{"formula": "tantalum monocarbide", "case": "slab cut parallel to the (001) plane, thickness ≈ 9 Å, Zr substituted for the outermost Ta", "xc": "PBEsol", "calculated bandgap energy [eV]": 0.00}
{"formula": "TiHfN (100)", "sg": "#31", "case": "4.7-Å-thick slab", "xc": "PBEsol", "E_vac − E_F [eV]": 3.54}
{"formula": "CdNiSb4", "sg": "#14", "xc": "PBE", "electronic density of states near the Fermi level (within about 0.4 eV) [states/eV per atom]": 0.555}
{"formula": "Ga2NAs", "sg": "#156", "case": "neutral Ga vacancy (3-fold site), simulation box of 36 atoms", "xc": "r2SCAN", "electronic density of states near the Fermi level (within about 0.4 eV) [states/eV per atom]": 0.147}